Computed values

Q: What does PET-OMat-S+D3(BJ) (machine-learned potential) give for BaCaAs2 (P-6m2) (+2% uniaxial strain along [1-100])?
A: The V/N is 31.0 Å^3/atom.

Q: What does HSE give for La₂S₃ (#70)?
A: The calculated band gap is 3.05 eV.
As measured, La2S3 (phase not stated) has a band gap of 2.7 eV.

Q: What does r²SCAN give for Sc₃Sb₂Se (#71) (-3.6% axial strain along [100] at fixed cross-section)?
A: The average distance from each atom to its closest neighbor is 2.795 Å, the shortest Se nearest-neighbour distance is 2.744 Å and the maximum first-shell bond length around selenium is 2.885 Å.

Task: estimate the GGA-PBEsol result for ZrTiAg (#129).
Answer: basal-plane ρλ 11.57 10⁻¹⁶ Ω m², ρλ along the c-axis 17.18 10⁻¹⁶ Ω m², ν_VRH 0.343, vL (polycrystal) 4.762 km/s, transverse wave speed cT in a polycrystalline solid 2.326 km/s and Debye temperature ΘD from the average sound velocity 294.6 K

Task: estimate the SCAN result for HfRuRhGa (#216) ((001)-plane biaxial strain: +3%).
Answer: calculated band gap 0.00 eV

Task: estimate the HSE result for InAl2N3 (P3m1) (+1.5% biaxial strain in the (10-10) plane).
Answer: calculated direct band gap 1.960 eV

Task: estimate the DD-PBE0+SOC result for B2Al3As5 (I-4m2).
Answer: calculated band gap 1.08 eV

Task: estimate the GGA-PBEsol result for In₅Ga₂N₅As₂ (#160) (under 3 GPa pressure).
Answer: V/N 16.8 Å^3/atom

Q: What does r²SCAN+rVV10 give for NiRhF6 (R-3)?
A: The highest spin magnetic moment among all atomic sites is 1.807 μB.

Task: estimate the MVS result for ScIn₂AlN₄ (#38) (under 12 GPa pressure).
Answer: calculated band gap 2.24 eV

Q: What does GGA-PBEsol give for BaNi₂Si (#166)?
A: The V/N is 19.1 Å^3/atom.

Q: What does r²SCAN give for Nb₂OsNiSn₂ (#122) (remark: without LO-TO splitting)?
A: The highest optical phonon frequency at Γ is 254 cm⁻¹.

Q: What does r²SCAN give for MnZrF₆ (#148)?
A: The ΔEf is -3.61 eV/atom.

Task: estimate the PET-OMAD-S (machine-learned potential) result for TiPt₂Cu (#139).
Answer: c44 110.9 GPa, ν_VRH 0.311, vL (polycrystal) 4.733 km/s, transverse wave speed cT in a polycrystalline solid 2.479 km/s and Debye temperature ΘD from the average sound velocity 342.4 K

Task: estimate the MS1 result for BaSr₃Li₃AgAs₄ (#8) (remark: doubtful).
Answer: effective mass of electrons 0.40 m₀

Task: estimate the PBEsol+D4 result for zinc-blende AlAs (F-43m) (+2% biaxial strain in the (111) plane).
Answer: lowest q = 0 optical phonon frequency ν_opt (minus sign if imaginary) 345.5 cm⁻¹, relative permittivity εr (electronic contribution, averaged over directions) 9.624, polarization-averaged long-wavelength refractive index 3.102 and birefringence (ne − no) -0.042
Experiment gives unstrained AlAs (F-43m) an electronic permittivity of 8.5 and a refractive index of 3.1 (approximate).

Task: estimate the HSE result for CuPd2Sn (Fm-3m).
Answer: D(E) averaged from about 0.2 eV below to about 0.2 eV above EF 0.307 states/eV per atom and Fermi velocity averaged over the Fermi surface 11.46 10⁵ m/s

Q: What does PET-MAD-S 1.6 (machine-learned potential) give for MoBiAs (#36)?
A: The ΔEf is 0.20 eV/atom.

Task: estimate the r²SCAN result for TaAu₅ (#65).
Answer: V/N 17.6 Å^3/atom

Task: estimate the HSE result for W₂TiSe₄Te₂ (#156).
Answer: D(E) averaged from about 0.2 eV below to about 0.2 eV above EF 0.194 states/eV per atom

Q: What does LDA give for BaCaCu₂Ag₂ (#164)?
A: The V/N is 22.0 Å^3/atom.

Q: What does MACE-MPA-0+D3(BJ) (machine-learned potential) give for InGa₅As₆ (#156)?
A: The c44 is 24.39 GPa, the ν_VRH is 0.308, the theoretical Vickers hardness (Hv, empirical model) is 4.590 GPa, the vL (polycrystal) is 4.550 km/s, the transverse wave speed cT in a polycrystalline solid is 2.397 km/s and the Debye temperature ΘD from the average sound velocity is 277.1 K.

Q: What does r²SCAN give for GaPbO3 (P-31m) (remark: doubtful: the gap is so narrow that the bands may be crossed or inverted)?
A: The calculated band gap is 0.14 eV.

Q: What does vdW-DF2 give for SiGeS2Se2 (P-3m1)?
A: The lowest q = 0 optical phonon frequency ν_opt (minus sign if imaginary) is 18.22 cm⁻¹.